At the r2SCAN+rVV10 level, Ca3Pt2Bi3 [Cmcm] shows a magnetic moment per atom of 0.00 μB per atom.